Calculated properties

We ran PBEsol on Li3AgPCl(11-20) [R3m] (10.6 Å film) and found that its ionization potential (IP) is 4.43 eV.
We ran HSE06@PBE on ferroelectric NaNO2(100) (7.1 Å film) and found that its ionization potential (IP) is 6.85 eV.
When the (010) surface of In3AlGaP5 [Cm] (8.1 Å film) is calculated with PBEsol, the ionization potential (IP) is 5.38 eV.
In experiments on AlN (P63mc), the ionisation energy is 9.5 eV (air-exposed epitaxial film, unchanged after sputter and anneal, synchrotron ARUPS). We ran rVV10 on a 2D sheet of AlN [P-6m2] (2 layers) (remark: doubtful) and found that its ionization potential (IP) is 5.67 eV.
When Ga2Al3As5(100) [Imm2] (6.1 Å film) is calculated with PBE0@PBE, the ionization potential (IP) is 5.98 eV.
As measured, SiO2 (amorphous) has an ionisation energy of 9.4 eV. We ran PBE on the (100) face of stishovite (SiO2) (8.5 Å film) and found that its ionization potential (IP) is 8.64 eV.
When CdZnO2(11-20) [P3m1] (10.1 Å film) is calculated with PBEsol, the ionization potential (IP) is 5.76 eV.
We ran PBEsol+D3 on the (110) surface of CaC2-I [I4/mmm] (13.5 Å film) and found that its ionization potential (IP) is 4.94 eV.
When a 2D sheet of Tl2O [R-3m] (2 layers) is calculated with r2SCAN+D4, the ionization potential (IP) is 4.93 eV.
We ran RPBE on Mg3ZnS4(110) [P4/mmm] (10.2 Å film) and found that its ionization potential (IP) is 5.05 eV.
We ran WC on bcc Hg(001) (3.8 Å film) and found that its ionization potential (IP) is 5.10 eV.
When a sheet of HfPtS2Te2 is calculated with PBE (remark: doubtful), the ionization potential (IP) is 4.52 eV.
When a 2D sheet of In2SeS [P-3m1] (3 layers) is calculated with PBEsol+D3 (remark: doubtful), the ionization potential (IP) is 5.65 eV.
When the (010) surface of CsGaSe3 [P21/c] (19.2 Å film) is calculated with vdW-DF-cx, the ionization potential (IP) is 4.10 eV.
We ran PBE on the (110) surface of CaCrO4 [I41/amd] (7.8 Å film) (remark: doubtful) and found that its ionization potential (IP) is 7.41 eV.
When Y2ScAlN4(11-20) [R3m] (8.2 Å film) is calculated with PBE, the ionization potential (IP) is 3.06 eV.
When LiCoF4(010) [P21/c] (4.8 Å film) is calculated with r²SCAN (remark: not the ground state), the ionization potential (IP) is 8.26 eV.
When the (010) surface of ScAlN2 [Pna21] (13.7 Å film) is calculated with BLYP, the ionization potential (IP) is 4.40 eV.
When ScAlO3 perovskite(001) [Pnma] (4.9 Å film) is calculated with PBEsol, the ionization potential (IP) is 6.21 eV.
We ran PBEsol on a neutral S vacancy defect (site 1 of 2) in a sheet of W4S3O5 (36-atom cell) (remark: doubtful) and found that its ionization potential (IP) is 5.24 eV.
We ran PBEsol on a (111) film of Na2S (about 11 Å thick, with Li for the outermost Na) and found that its ionization potential (IP) is 5.17 eV.
We ran PBE+D3(BJ) on a 2D sheet of BiSbSeTe2 [Pm] (2 layers) (remark: doubtful) and found that its ionization potential (IP) is 5.41 eV.
When the (100) surface of GeSi5 [Imm2] (5.8 Å film, hydrogen-capped) is calculated with PBE0@PBE, the ionization potential (IP) is 5.53 eV.
When the (111) surface of diamond-cubic Ge [Fd-3m] (16.4 Å film, hydrogen-capped) is calculated with LDA, the ionization potential (IP) is 3.90 eV.